Computed values

Sr3Ca2ZnN3Cl3 [Cm] | r2SCAN | ε(0): 11.8
tetragonal CdHgC4N4S4 [I-4, tetragonal] | PBEsol | ε(0): 5.8
cubic HfCdF6 [Fm-3m, cubic] | AM05 | ε(0): 5.7
alpha-rhombohedral B, +2.4% (0001) biaxial strain, out-of-plane dimension fixed | r2SCAN | ε(0): 9.2; vs experimental value: unstrained B (β-rhombohedral, R-3m): static permittivity = 10.6 (DC)
triclinic Ca2Li2Br3Cl3 [P1, triclinic] | PBEsol | ε(0): 8.7
Sc2InAl2N5 [R3m] | r²SCAN+D3(BJ) | ε(0): 32.8
thortveitite (Sc2Si2O7) [C2/m, monoclinic], +3% (100) biaxial strain, out-of-plane dimension fixed | r2SCAN | ε(0): 11.1
CsIF [I4/mmm] | PBEsol | ε(0): 10.5
orthorhombic LiNaLa2Sr2S2Se4 [Amm2, orthorhombic] | PBEsol | ε(0): 16.7
monoclinic ZrPbO3 [P2_1/m, monoclinic] | PBEsol | ε(0): 31.2; vs experimental value: ZrPbO3 (Pbam): static permittivity = 110
Hf2SiGeO8 [I-4m2] | r2SCAN | ε(0): 13.0
spinel Mg2SiO4, -3.6% (001) biaxial strain, out-of-plane dimension fixed | r2SCAN | ε(0): 6.7; vs experimental value: unstrained Mg2SiO4 (forsterite, Pnma): static permittivity = 6.2 (at 1 MHz)
monoclinic Cd2PbRb2S4 [C2/m, monoclinic] | PBEsol | ε(0): 23.0
Ag3TeF [R3] | r2SCAN (remark: doubtful) | ε(0): 16.8
rhombohedral SnNaAs [R3m, rhombohedral] | PBEsol (remark: doubtful) | ε(0): 17.1
rhombohedral CaB2GeO6 [R-3, rhombohedral] | PBEsol | ε(0): 9.4
hexagonal NaBC [P6_3/mmc, hexagonal], +1.5% (0001) biaxial strain | LDA (remark: doubtful) | ε(0): 12.0
monoclinic Ga2Fr2P2O [C2/m, monoclinic] | PBEsol (remark: doubtful) | ε(0): 12.7
tetragonal GaTlLi2Te4 [I-4, tetragonal], uniaxial [001] strain of +2% | r2SCAN | ε(0): 11.7
rhombohedral RhAg2CsF6 [R-3, rhombohedral], uniaxial [11-20] strain of +0.8% | r2SCAN | ε(0): 6.4
rhombohedral BiAlZn2O6 [R3, rhombohedral], -2% (11-20) biaxial strain | r2SCAN | ε(0): 14.6
MgZnS2 [Pna21] | PBEsol | ε(0): 7.8
Sr2GeO4 [I4/mmm] | r2SCAN | ε(0): 15.6
triclinic CsSiSe3 [P-1, triclinic] | r2SCAN | ε(0): 8.3